With r²SCAN, we obtain for Y6CrO12 in R-3, No. 148 an energy spacing of the two uppermost valence bands of 0.00 eV. With r²SCAN, we obtain for Mg2PdAu in P4/mmm, No. 123 an optical absorption per unit volume of a small spherical particle in water between 400 and 700 nm of 21 μm²/μm³ and an optical absorption per unit volume of a small spherical particle in water between 700 and 1350 nm of 1.9 μm²/μm³. Calculations on LaZnAsN in P63mc, No. 186 with r²SCAN yield an interband ε2 at 0.5 eV of 38, an interband ε2 at 0.75 eV of 15, an interband ε2 at 1 eV of 9.1, an interband ε2 at 1.25 eV of 13, an interband ε2 at 1.5 eV of 11 and an interband ε2 at 2 eV of 2.8. Calculations on C8H8N6O3 in P-1 with r2SCAN+rVV10 yield an energy above hull (E_hull) of 353 meV atom⁻¹, an E_coh of 4.82 eV per atom and a theoretical density of 1.71 g/cm^3. Calculations on Co2Ni3 in R-3m, No. 166 with r²SCAN yield a Bader partial charge averaged over Co sites of 0.11 e and a Bader partial charge averaged over Ni sites of -0.07 e. With r²SCAN, we obtain for CuAg2Zn5 in I4/mmm, No. 139 a mean Bader basin volume V_Bader of Cu of 13.6 Å³, a mean Bader basin volume V_Bader of Ag of 17.3 Å³ and a mean Bader basin volume V_Bader of Zn of 13.3 Å³. With r²SCAN, we obtain for Nb5Te in Cmmm, No. 65 a Nb–Nb nearest-neighbor distance of 2.86 Å and a distance between the nearest niobium and tellurium atoms of 2.89 Å. Calculations on Y4GaSbTe2 in P2/m with r2SCAN+rVV10 yield an elastic constant C46 of 20.3 GPa.